First-principles data

1. thermal atomic layer deposition of CoSi on Co/Si-terminated CoSi(100) using Co(Me-amd)2 followed by SiH3CH3, doses: 10 Pa for 2 s then 100 Pa for 10 s, with 5 s purges, Me-amd: N,N'-dimethylacetamidinate: a mean-field microkinetic model on r2SCAN+rVV10//rev-vdW-DF2 (worse than guessing on published processes) (remark: this model missed its lab check; growth from the precursor alone may be false; the precursor already loosens a ligand as it lands; the model has no sink for the precursor's carbon, so any that stays limits growth; the precursor may be bound too weakly, as this method favours another spin; the slab's lower magnetic state isn't used; unlimited, CVD-like growth from an endless supply of gas, off the film's composition, with solid C favoured) net Co growth per cycle at 200 °C 12 atoms/nm², net Si growth per cycle at 200 °C 24 atoms/nm², net Co growth per cycle at 300 °C 310 atoms/nm², net Si growth per cycle at 300 °C 620 atoms/nm², net Co growth per cycle at 400 °C 5100 atoms/nm², net Si growth per cycle at 400 °C 10000 atoms/nm²
2. thermal ALD of CoSi2 on Si-terminated CoSi2(111) from Co2(CO)8, then SiCl4, then H2, doses: 10 Pa for 2 s then 100 Pa for 10 s then 100 Pa for 10 s, with 5 s purges: a mean-field microkinetic model on rev-vdW-DF2 (worse than guessing on published processes) (remark: this model missed its lab check; growth from the precursor alone may be false; the model has no sink for the precursor's carbon, so any that stays limits growth; unlimited, CVD-like growth from an endless supply of gas, off the film's composition, with solid C favoured; not yet steady) net Co growth per cycle at 300 °C 0.33 atoms/nm², net Si growth per cycle at 300 °C 0.00 atoms/nm²
3. thermal ALD of Co on Co(0001) from CoCl2, then HCHO, doses: 10 Pa for 2 s then 100 Pa for 10 s, with 5 s purges: a mean-field microkinetic model on r2SCAN+rVV10//rev-vdW-DF2 (worse than guessing on published processes) (remark: this model missed its lab check; growth may be false or begin too cold, as the functionals may put it too far downhill; saturation is unsure, as dense layers rebuild the surface; no growth of Co, with solid CoCl2 favoured; that may be false, as this functional puts deposition too far uphill) net Co growth per cycle at 100 °C 0.00 atoms/nm², net Co growth per cycle at 200 °C 0.00 atoms/nm²